Calculated properties

trigonal HfMoS3Te in #156
functional: r2SCAN+rVV10
electronic density of states near the Fermi level (within about 0.2 eV): 0.301 states/eV per atom

orthorhombic TaW3Nb2 in #35
functional: LDA (VWN)
electronic density of states near the Fermi level (within about 0.2 eV): 0.709 states/eV per atom

tetragonal ZrV2Al2 in #127, keeping the ZrTi2Al2 lattice
functional: DFT-HSE06
electronic density of states near the Fermi level (within about 0.2 eV): 0.700 states/eV per atom

Y2TeSe in P4mm
functional: DFT-PBEsol
electronic density of states near the Fermi level (within about 0.2 eV): 0.480 states/eV per atom
⟨vF⟩: 5.583 10⁵ m/s
direction-averaged Drude plasma frequency: 4.205 eV
Drude plasma frequency for light polarized in the basal plane: 4.695 eV
intraband plasma energy for polarisation parallel to the c axis: 2.994 eV
orientationally averaged ρλ figure of merit: 17.42 10⁻¹⁶ Ω m²

tetragonal FeCu4S4 in #121, pressure: 1.5 GPa
functional: DFT-HSE06
electronic density of states near the Fermi level (within about 0.2 eV): 0.250 states/eV per atom
electron spin polarization in an energy window around EF: 94.04 %
maximum spin magnetic moment on a single atom: 3.581 μ_B

hexagonal ordered In0.875Al0.125 in #187
functional: DFT-HSE06
electronic density of states near the Fermi level (within about 0.2 eV): 0.389 states/eV per atom

Au2PdIn in I4/mmm
functional: DFT-HSE06
electronic density of states near the Fermi level (within about 0.2 eV): 0.299 states/eV per atom
⟨vF⟩: 12.39 10⁵ m/s

rhombohedral In5N2AsSb2 in #160
functional: DFT-HSE06
electronic density of states near the Fermi level (within about 0.2 eV): 0.137 states/eV per atom

hexagonal Zr5Zn in #189, +0.75% [1-100]/[11-20] shear strain
functional: DFT-HSE06
electronic density of states near the Fermi level (within about 0.2 eV): 0.540 states/eV per atom
strain-induced change in total energy: 0.212 meV/atom
shear stress τ: 0.415 GPa

Ta2NbRu in Fm-3m
functional: rSCAN
electronic density of states near the Fermi level (within about 0.2 eV): 0.624 states/eV per atom
⟨vF⟩: 4.815 10⁵ m/s

tetragonal TiPd2 in #139
functional: LAK
electronic density of states near the Fermi level (within about 0.2 eV): 0.642 states/eV per atom
⟨vF⟩: 3.090 10⁵ m/s

orthorhombic TiNbRu2 in #63
functional: HISS
remark: doubtful: the average over energy may be far from the value at the Fermi level itself, and can even change the other way
electronic density of states near the Fermi level (within about 0.2 eV): 0.406 states/eV per atom

WMoIrAl in F-43m
functional: DFT-PBEsol
electronic density of states near the Fermi level (within about 0.2 eV): 0.321 states/eV per atom
⟨vF⟩: 3.698 10⁵ m/s
polycrystalline shear modulus in the Voigt-Reuss-Hill approximation: 116.3 GPa
VRH-averaged elastic modulus E: 305.6 GPa
elastic stiffness c11: 419.4 GPa
elastic stiffness c12: 199.6 GPa

trigonal GaSbNP in #156
functional: DFT-PBEsol
electronic density of states near the Fermi level (within about 0.2 eV): 0.342 states/eV per atom
polycrystalline shear modulus in the Voigt-Reuss-Hill approximation: 24.98 GPa
VRH-averaged elastic modulus E: 66.48 GPa
elastic stiffness c11: 117.8 GPa
elastic stiffness c12: 66.32 GPa
elastic stiffness c13: 28.98 GPa

tetragonal Ti3Au in #123
functional: DFT-HSE06
electronic density of states near the Fermi level (within about 0.2 eV): 0.571 states/eV per atom
⟨vF⟩: 2.937 10⁵ m/s

rhombohedral Lu2SbTe in #160, keeping the Y2SbTe lattice
functional: DFT-r2SCAN
electronic density of states near the Fermi level (within about 0.2 eV): 0.577 states/eV per atom
⟨vF⟩: 3.623 10⁵ m/s
direction-averaged Drude plasma frequency: 2.793 eV
Drude plasma frequency for light polarized in the basal plane: 3.303 eV
intraband plasma energy for polarisation parallel to the c axis: 1.259 eV
orientationally averaged ρλ figure of merit: 25.43 10⁻¹⁶ Ω m²

γ-TiCu in P4/nmm, +2.4% biaxial strain in the (100) plane
functional: optB88-vdW
electronic density of states near the Fermi level (within about 0.2 eV): 0.635 states/eV per atom
⟨vF⟩: 3.846 10⁵ m/s
strain-induced change in total energy: 7.930 meV/atom
⟨σ∥⟩ (tension positive): 3.726 GPa

cubic ordered Hf0.5Zr0.5Co2 in #216
functional: WC
electronic density of states near the Fermi level (within about 0.2 eV): 1.308 states/eV per atom

Au3Zn2Al in Cmmm
functional: DFT-HSE06
electronic density of states near the Fermi level (within about 0.2 eV): 0.172 states/eV per atom

trigonal NbWGeC3 in #156
functional: HISS+SOC
electronic density of states near the Fermi level (within about 0.2 eV): 0.260 states/eV per atom

Cu2Ga2S5 in P-3m1
functional: rVV10
electronic density of states near the Fermi level (within about 0.2 eV): 0.490 states/eV per atom
polycrystalline shear modulus in the Voigt-Reuss-Hill approximation: 20.10 GPa
VRH-averaged elastic modulus E: 53.06 GPa
elastic stiffness c11: 105.9 GPa
elastic stiffness c12: 46.67 GPa
elastic stiffness c13: 21.92 GPa

YRh2Zn3 in P6/mmm
functional: DFT-HSE06
electronic density of states near the Fermi level (within about 0.2 eV): 0.438 states/eV per atom

ReB2 in R-3m, -0.8% biaxial strain in the (10-10) plane
functional: DFT (LDA)
electronic density of states near the Fermi level (within about 0.2 eV): 0.277 states/eV per atom

tetragonal TiCoSi in #129, pressure: 10 GPa
functional: BEEF-vdW
electronic density of states near the Fermi level (within about 0.2 eV): 0.820 states/eV per atom

tetragonal Ir3Ga2Al in #123
functional: DFT-r2SCAN
electronic density of states near the Fermi level (within about 0.2 eV): 0.348 states/eV per atom
direction-averaged Drude plasma frequency: 4.450 eV
Drude plasma frequency for light polarized in the basal plane: 4.489 eV
intraband plasma energy for polarisation parallel to the c axis: 4.372 eV
orientationally averaged ρλ figure of merit: 20.76 10⁻¹⁶ Ω m²
in-plane ρλ product: 20.28 10⁻¹⁶ Ω m²

antifluorite Be2Si
functional: r2SCAN+D3(BJ)
electronic density of states near the Fermi level (within about 0.2 eV): 0.127 states/eV per atom

orthorhombic Zr3NbC4 in #65
functional: DFT-r2SCAN
electronic density of states near the Fermi level (within about 0.2 eV): 0.215 states/eV per atom

tetragonal Hf2ZrAgN in #123
functional: r2SCAN-L
electronic density of states near the Fermi level (within about 0.2 eV): 0.475 states/eV per atom

tetragonal CuAuZnPbSe4 in #82
functional: BEEF-vdW
electronic density of states near the Fermi level (within about 0.2 eV): 0.492 states/eV per atom

orthorhombic NbTiMo4 in #35
functional: DFT-PBEsol
electronic density of states near the Fermi level (within about 0.2 eV): 0.820 states/eV per atom
polycrystalline shear modulus in the Voigt-Reuss-Hill approximation: 85.44 GPa
VRH-averaged elastic modulus E: 228.1 GPa
direction-averaged Drude plasma frequency: 6.531 eV
orientationally averaged ρλ figure of merit: 7.072 10⁻¹⁶ Ω m²
isotropic Poisson ratio (VRH): 0.335

tetragonal Cu2InCoSe4 in #121
functional: HSE12
electronic density of states near the Fermi level (within about 0.2 eV): 0.216 states/eV per atom
electron spin polarization in an energy window around EF: 99.70 %
maximum spin magnetic moment on a single atom: 2.605 μ_B

Sc2SbS in R-3m
functional: AM05
electronic density of states near the Fermi level (within about 0.2 eV): 0.479 states/eV per atom
⟨vF⟩: 4.694 10⁵ m/s